First-principles data

compound	space group	system	functional	lowest optical phonon frequency at Γ (imaginary shown as negative) [1/cm]
Sc3RhAl3Si2	P-62m	-	MACE-MPA-0 (machine-learned potential)	138.8
WRe2S5Te	No. 156	at the lattice parameters of WTa2S5Te	r2SCAN+D3(BJ)	17.71
Si2SnGe	No. 9	-	DFT (PBEsol)	68.62
CaSn2Sb	No. 123	-	HSE06 hybrid DFT	32.34
Ta4CuGa	I422	-	DFT-LDA	83.29
YFI2	P63/mmc	-	PET-MAD-S 1.6+D3(BJ) (machine-learned potential)	17.69
TaNi5	Cmmm	-	HISS	141.5
CdSnZn2Te4	No. 12	(010)-plane biaxial strain: +2%	DFT (PBEsol)	12.30